r2SCAN+D3(BJ)-ATM predicts that the (110) surface of SnGe$_{3}$ [Pmm2] (10.6 Å film with H-terminated surfaces) has a calculated band gap of 1.09 eV. LDA gives SnMgAt$_{4}$ [C2/m] a calculated band gap of 1.40 eV. LDA predicts that the (010) surface of Rb2H2Te [C2/c] (11.8 Å film) has a calculated band gap of 2.14 eV. HSE06 predicts that the (010) surface of Sn$_{2}$Si$_{5}$C [Cm] (7.7-Å-thick slab) (remark: doubtful) has a calculated band gap of 0.26 eV. HSE06 gives the (010) surface of GaZnAgSe$_{3}$ [Cm] (6.0-Å-thick slab) a calculated band gap of 2.48 eV. rVV10 predicts that VSn2Se6 [R-3] (remark: not the ground state; doubtful) has a calculated band gap of 0.00 eV. HSE06 gives PdAgPt$_{4}$Ge$_{2}$ [Cm] a calculated band gap of 0.00 eV. r2SCAN predicts that the (010) surface of Mo$_{3}$Zr$_{2}$Ge$_{4}$ [P2$_{1}$/c] (10.2-Å-thick slab) has a calculated band gap of 0.00 eV.